## cobalt impurity at the (11-21)[1-100] symmetric tilt boundary in hexagonal close-packed ruthenium, Γ = 1/0.84 atoms/nm²
r2SCAN results
remark: not checked against measurements; the host has moments that may be an artifact
E(solute at its most stable site on either fracture surface) − E(solute on a substitutional site in bulk Ru): -0.92 eV

## Mo at the coincidence interface of Ru(0001) with bcc Ta(110), one solute per 0.76 nm² of interface, lattice-matched at 6:5 surface cells with a 19.5° twist, mismatch strain of 0.2% and -1.8% taken up by Ta
r2SCAN results
remark: not checked against measurements; an idealized interface, with no sites tried inside the Ta; the conductor would break within itself first
surface segregation energy, substitutional solute in bulk Ru to the Ru fracture surface, negative if bound: -0.37 eV

## Ta segregated to the coincidence interface between Ru(0001) and O-terminated alpha-quartz SiO2(0001), areal solute density 1/0.82 nm⁻², commensurate 13:4 surface cells, θ = 13.9°, ε(SiO2) = -0.9%, -0.9%
r2SCAN results
remark: not checked against measurements; an idealized interface, with no sites tried inside the SiO2; a lower, rearranged form isn't counted; the fracture surfaces are metastable; the bare oxygen-rich face may have a lower form
surface segregation energy, substitutional solute in bulk Ru to the Ru fracture surface, negative if bound: -0.43 eV

## W at the coincidence interface of Ru(0001) with Si-terminated 3C-SiC(111), one solute atom per 0.76 nm², matched at 4:3 surface cells, rotated by 30°, SiC strained by 1.4% and 1.4%
r2SCAN results
remark: not checked against measurements; an idealized interface, with no sites tried inside the SiC
surface segregation energy, substitutional solute in bulk Ru to the Ru fracture surface, negative if bound: -0.36 eV

## molybdenum at the coincidence-lattice interface of ruthenium (0001) with the titanium-terminated (111) face of TiN, areal solute density 1/1.01 nm⁻², commensurate 16:13 surface cells, θ = 13.9°, ε(TiN) = 0.3%, 0.3%
r2SCAN results
remark: not checked against measurements; an idealized interface, with no sites tried inside the TiN; the conductor would break within itself first
surface segregation energy, substitutional solute in bulk Ru to the Ru fracture surface, negative if bound: -0.41 eV